Simulation summary

rock-salt calcium monotelluride
functional: r2SCAN+rVV10
net magnetic moment: 0.00 μB per atom

Zn4Au8Sr (space group No. 139)
functional: r2SCAN meta-GGA
net magnetic moment: 0.00 μB per atom

CuKO (space group No. 139)
functional: r2SCAN+U+rVV10
net magnetic moment: 0.00 μB per atom

Pt12Th3Sm (space group No. 123)
functional: r2SCAN meta-GGA
remark: 4f moments left out
net magnetic moment: 0.00 μB per atom

pyrochlore dysprosium stannate
functional: r2SCAN0
remark: 4f moments left out
net magnetic moment: 0.00 μB per atom

chalcopyrite NaPN2 (space group No. 122)
functional: HSE06 hybrid DFT
net magnetic moment: 0.00 μB per atom

MgCdS2 (space group P-4m2)
functional: r2SCAN+rVV10
net magnetic moment: 0.00 μB per atom

NbLi7O6 (space group No. 1)
functional: r2SCAN meta-GGA
net magnetic moment: 0.00 μB per atom

W8Ti (space group No. 139)
functional: r2SCAN meta-GGA
net magnetic moment: 0.00 μB per atom

BaPdSi3 (space group I4mm)
functional: DFT (PBEsol)
net magnetic moment: 0.00 μB per atom

RuPSe (space group No. 14)
functional: r2SCAN meta-GGA
net magnetic moment: 0.00 μB per atom

Sc3Mg2Tc (space group P-3m1)
functional: r2SCAN meta-GGA
net magnetic moment: 0.00 μB per atom

GaPtCe (space group No. 62)
functional: r2SCAN+rVV10
remark: the magnetic order is undecided
net magnetic moment: 0.35 μB per atom

In2CdGeAs4 (space group No. 121)
functional: r2SCAN+rVV10
net magnetic moment: 0.00 μB per atom

Zn4Zr5 (space group No. 139)
functional: r2SCAN meta-GGA
net magnetic moment: 0.00 μB per atom

Mo2Ca3O7 (space group No. 9)
functional: r2SCAN+U+rVV10
net magnetic moment: 0.00 μB per atom